Computed values

Compound, Symmetry, Case, Method, Remark, Result
bare Ir(111), -, "band of the bend of CH bonded to two C and Ru (mixed with the C-C stretch of CH bonded to two C and Ru; the 3rd highest in wavenumber of 5 such; 5 modes per cell) at the reacting site after the step Ru(EtCp)2 → C14H17Ru* + H* (Ru(EtCp)2 dissociates at a C-H bond of an ethyl's CH3), 1.0 nm² cell", r2SCAN+rVV10, such values missed their lab check in r2SCAN+rVV10; the product may have lower forms, lowest harmonic normal-mode frequency within the band 1028 cm-1; harmonic vibrational frequency of the band's highest mode 1075 cm-1
amorphous In-Zn-O with In:Zn = 1:2, -, "O atom (bonded to 3 In and 1 Zn; 3.52 Å from the defect) at interstitial H (charge +1; as a hydroxyl; nearest metals Zn at 2.3 Å, In at 2.5 Å, In at 2.6 Å, In at 2.8 Å and In at 2.9 Å)", r2SCAN, "such values missed their lab check; a learned potential made the glass; the sign means little, as η is near 1", ¹⁷O quadrupole coupling C_Q (eQV_zz/h) 1.88 MHz; electric field gradient asymmetry parameter 0.90
the reaction IrF6* → IrF5* + F* on Si-terminated IrSi(011) (axes b < a < c) precovered with 19.1 Ir per nm², -, 1.57 nm² cell, optB88-vdW//rev-vdW-DF2, the same calculation in rev-vdW-DF2 missed its lab check on clean surfaces' barriers; the surface itself rearranges, Ea from the adsorbed reactant 0.03 eV; TS energy vs. gas-phase reactant -2.54 eV
the gas-phase ion-pair formation e⁻ + CoCp(NCMe) → Co(NCMe)⁺ + Cp⁻ + e⁻, -, NCMe: acetonitrile, B2GP-PLYP-D3(BJ)//ωB97X-D3(BJ), not checked against measurements; a ground state's spin is unsure; spin-contaminated, thermodynamic threshold energy at 0 K 6.89 eV
"ZrO2(-111) (monoclinic, hydroxylated, 4.5 bridging OH/nm²)", -, "band of the rock of CH3 bonded to Si (the higher in wavenumber of 2 such; 3 modes per cell) at the reacting site after the step O-H* + SiMe3(NMe2) → O-SiMe3* + HNMe2, supercell cross-section 1.3 nm²", rev-vdW-DF2, not checked against measurements; the product may have lower forms, IR band intensity per simulation cell (electric field along the surface normal) 16 km/mol
an α-In2Se3-type monolayer of Ga2S2Se (S-Ga-Se-Ga-S from the bottom), -, "in a form with both metals fourfold, on the polar form's lattice", r2SCAN+rVV10, not checked against measurements, energy measured from that of the polar configuration 68.34 meV per 5-atom cell
Tb-doped polar orthorhombic Hf0.5Zr0.5O2 (Pca2₁) with Tb on 18.8% of cation sites and charge-compensating vacancies on 4.69% of O sites, -, "cell and ions relaxed to zero stress, single Hf13Zr13Tb6O61 SQS cell", r2SCAN+rVV10, the polar phase is strongly distorted; a more distorted form of the stress-free polar phase is lower, Bader charge of Tb (average) 2.20 e; Bader charge of Hf (average) 2.72 e; Bader charge of Zr (average) 2.68 e; Bader charge of O (average) -1.37 e
"acetylacetone (enol) adsorbed on hydroxylated α-Al2O3(0001), with 5.1 terminal OH and 5.1 bridging OH per nm²", -, "adsorbed as the whole molecule, 0.73 per square nanometre", rev-vdW-DF2//r2SCAN+rVV10, not checked against measurements; a bond of the surface opens, "adsorption energy, defined as E(adsorbate/surface) − E(surface) − E(free adsorbate) -1.30 eV"
the reaction Al(N(CH3)2)3* → Al(N(CH3)2)2* + N(CH3)2* on Al-terminated θ-CuAl2(001) precovered with 3.8 N(CH3)2 per nm², -, 1.83 nm² cell, optB88-vdW//rev-vdW-DF2, "the same calculation in rev-vdW-DF2 missed its lab check on clean surfaces' barriers; the surface itself rearranges; the layer rearranges into a higher form than its reference, and a lower one may exist", Ea from the adsorbed reactant 0.96 eV; TS energy vs. gas-phase reactant -0.20 eV; ΔETS relative to the clean surface (gas-phase reference for both) 1.76 eV
h-BN, No. 194, "substitutional O on the N site complexed with substitutional O on the N site, at the measured lattice, charge -1, spin 1/2, about C1 symmetry, nucleus: B with 2 N at 1.45 to 1.48 Å and 1 B at 1.63 Å, 1.63 Å from the atom with the most spin", PBEsol on HSE06 geometries, -, ¹¹B Fermi contact term A_iso 12.4 MHz; ¹¹B anisotropic hyperfine constant b (A∥ = a + 2b) 14.9 MHz; ¹¹B quadrupolar coupling constant CQ 3.18 MHz; spin density integrated over the atom's Voronoi cell 0.200 electrons
CH3CHCH2* dissociation to CH2CHCH2* and H* on the Al/Rh-terminated RhAl(110) surface at a preadsorbed Al(CH3) coverage of 5.9 nm⁻², -, cell cross-section 1.01 nm^2, harmonic transition-state theory on RPBE//rev-vdW-DF2, "the surface itself rearranges; an adsorbed state may be short-lived; the layer rearranges into a higher form than its reference, and a lower one may exist", "log10 of the reverse rate coefficient in s⁻¹ per surface site at 300 °C, for unit coverages of the reacting species -1.0"
a 6-atom Fe cluster on Co(0001), -, unreacted with the surface, RPBE, the same calculation in r2SCAN+rVV10 missed its lab check, E(heaped or upright) − E(flat-lying) 0.23 eV
reaction Ru(Me-amd)2(CO)2* → Ru(Me-amd)(CO)2* + Me-amd* on Ru(0001) precovered with 1.3 Me-amd per nm², -, "1.59 nm² cell, Me-amd: N,N'-dimethylacetamidinate", optB88-vdW//rev-vdW-DF2, the same calculation in rev-vdW-DF2 missed its lab check on clean surfaces' barriers; the search may have missed a lower arrangement of the layer; the clean surface was searched harder than the layer; it binds differently on the clean surface, ΔETS relative to the clean surface (gas-phase reference for both) 0.40 eV
ZnTe, No. 216, under [110] uniaxial tensile stress, HSE06 on r2SCAN geometries, the same calculation in r2SCAN missed its lab check, estimated ideal tensile strength σ_ideal at the r2SCAN peak-stress strain 7.78 GPa
ordered Ga0.25Al0.75P, No. 215, "substitutional Zr on the Al site, ordered alloy", r2SCAN, -, "net atomic charge of Zr from Bader analysis, defect charge state +1 1.89 e"
bare Ag(111), -, "ordered monolayer of C6H6O (R-OH → RO* + ½ H2, R = phenyl), 3.47 molecules per nm², 1 per cell", optB88-vdW on rev-vdW-DF2 geometries, not checked against measurements, reaction energy per molecule relative to the uncoated surface and gas-phase molecules (negative = favorable) -0.30 eV